Calculated properties

Crystal  Space group  System  Method  Result
Ba2ZnO3  C2/c  P substituting for O (site 3 of 4), 1 in 12  hybrid DFT (HSE06)  unit-cell edge length a 6.067 Å; b-axis lattice constant 11.60 Å; cell parameter along the c axis 12.70 Å; average distance from the dopant atom to the nearest neighboring atom 2.310 Å; volume change per atom 6.344 %
Ag4CdGe2S7  #9  substitutional B on the Ge site (B_Ge) (site 2 of 2), 1 in every 4 substituted  DFT (r2SCAN)  unit-cell edge length a 17.26 Å; b-axis lattice constant 6.727 Å; cell parameter along the c axis 10.51 Å; average nearest-neighbor distance at the 4-coordinate dopant site 1.947 Å; volume change per atom -4.110 %